Simulation summary

Q: What does r2SCAN give for tetragonal SrCuIn₅ [P4/mmm]?
A: The net spin moment is 0.00 Bohr magnetons per atom.

Task: estimate the r2SCAN+U result for Cu2VO3 [P1].
Answer: net spin moment 0.17 Bohr magnetons per atom

Task: estimate the r2SCAN+rVV10 result for alpha-zirconium nitride iodide [Pmmn].
Answer: net spin moment 0.00 Bohr magnetons per atom

Task: estimate the r2SCAN result for triclinic CaPtGa₂O₅ [P1].
Answer: net spin moment 0.00 Bohr magnetons per atom

Task: estimate the r2SCAN+rVV10 result for monoclinic NiScAlS₄ [P2₁/m].
Answer: net spin moment 0.00 Bohr magnetons per atom

Task: estimate the HSE06 result for rhombohedral NaBiMgIrO₆ [R3].
Answer: net spin moment 0.00 Bohr magnetons per atom

Q: What does r2SCAN give for hexagonal titanium nickel tin (TiNiSn) [P6₃mc]?
A: The net spin moment is 0.00 Bohr magnetons per atom.

Task: estimate the r2SCAN result for trigonal InGeRuO₆ [P3̄1c].
Answer: net spin moment 0.00 Bohr magnetons per atom

Q: What does r2SCAN+rVV10 give for Sb2Po2Se [R-3m]?
A: The net spin moment is 0.00 Bohr magnetons per atom.

Q: What does r2SCAN+rVV10 give for monoclinic CuIn₃Te₅ [P2₁]?
A: The net spin moment is 0.00 Bohr magnetons per atom.

Q: What does r2SCAN+U give for CaMnO(SeO3) [P212121]?
A: The net spin moment is 0.00 Bohr magnetons per atom.

Q: What does r2SCAN give for In2WN2 [P-6]?
A: The net spin moment is 0.00 Bohr magnetons per atom.

Task: estimate the r2SCANh result for cubic SrCaRuH₆ [F4̄3m].
Answer: net spin moment 0.00 Bohr magnetons per atom

Q: What does r2SCAN give for tetragonal SrCrSnAs₂ [P4/nmm]?
A: The net spin moment is 0.00 Bohr magnetons per atom.

Q: What does r2SCAN give for SrAgNbO4 [Pmc21]?
A: The net spin moment is 0.00 Bohr magnetons per atom.

Q: What does r2SCAN+rVV10 give for Sc2SiTe5 [P2/m]?
A: The net spin moment is 0.00 Bohr magnetons per atom.